Calculated properties

Crystal & Space group & Functional & Remark & Energy of mixing from SrMg4O5 and SrZn4O5 in the C2/m structure [meV/atom] \\
\hline
Mg₂O₅SrZn₂ & #12 & SCAN+rVV10 & doubtful: it includes the strain energy of another functional's geometry & -24.39 \\